With PBEsol on HSE06 geometries, we obtain for a vacancy of Ga next to a vacancy of N in wurtzite GaN (space group P63mc) (charge +2, spin 1, about Cs symmetry) a total spin population on the Ga atoms of 0.01 electrons and a total spin population on the N atoms of 1.99 electrons.

With PBEsol on HSE06 geometries, we obtain for hydrogen at an interstitial site in GaP (q = 0, S = 1/2, approximately C_3v symmetry) (remark: this charge is never the stable one) a total spin population on the Ga atoms of 0.45 electrons, a total spin population on the H atoms of 0.18 electrons and a total spin population on the P atoms of 0.38 electrons.

With HSE, we obtain for a complex of tungsten at the indium position and a vacancy on the gallium sublattice in InGaZnO4 (space group No. 10) (row-ordered Ga/Zn, charge state +1, S = 1/2, In site with 6 O neighbors at an average distance of 2.19 Å, approximately C1 symmetry) (remark: not fully relaxed) a total spin population on the Ga atoms of -0.01 electrons, a total spin population on the In atoms of 0.00 electrons, a total spin population on the O atoms of 0.99 electrons, a total spin population on the W atoms of 0.00 electrons and a total spin population on the Zn atoms of 0.02 electrons.

Calculations on manganese at the gallium position in monoclinic Ga2O3 (q = +1, S = 3/2, 6-fold coordinated Ga site with a mean O–Ga distance of 2.00 Å, approximate Cs symmetry) with DD-PBE0 on HSE06 geometries yield a total spin population on the Ga atoms of 0.03 electrons, a total spin population on the Mn atoms of 3.00 electrons and a total spin population on the O atoms of -0.03 electrons.

Calculations on Ga on Si's site next to Zn on Si's site in diamond cubic Si (space group Fd-3m) (charge 0, spin 1/2, about Cs symmetry) with PBEsol on HSE06 geometries (remark: probably depends on the cell's size) yield a total spin population on the Ga atoms of 0.01 electrons, a total spin population on the Si atoms of 0.92 electrons and a total spin population on the Zn atoms of 0.07 electrons.